Q: What does Eliashberg theory (on r2SCAN's linear response, with PBEsol's spin-orbit correction) give for ordered Hf$_{0.5}$Zr$_{0.5}$Ta$_2$Nb$_2$ in P4/m (spin-orbit: if heavy)?
A: The coherence length ξ of the defect-free superconductor is 10 nm, the r2SCAN pairing gap variation over the Fermi surface, with spin-orbit correction if any is 19 % and the λ⟨ω²⟩ (r2SCAN, with any SOC correction) is 304 meV².

Q: What does Eliashberg theory (on r2SCAN's linear response, with PBEsol's spin-orbit correction) give for Ge$_2$Pa in Cmmm (spin-orbit: if heavy)?
A: The coherence length ξ of the defect-free superconductor is 167 nm and the λ⟨ω²⟩ (r2SCAN, with any SOC correction) is 134 meV².